{"compound": "molybdenum nitride MoN", "space_group": "P6_3/mmc", "system": "Sn substituting for Mo (Sn_Mo) (site 2 of 2), 1 in 16", "method": "PBE", "substitutional energy [eV]": 3.79}
{"compound": "lanthanum iron silicide LaFeSi", "space_group": "P4/nmm", "system": "(100) facet, 12.1 Å film", "method": "r2SCAN", "remark": "doubtful: it includes the strain energy of another functional's geometry", "surface energy σ [J/m²]": 1.45}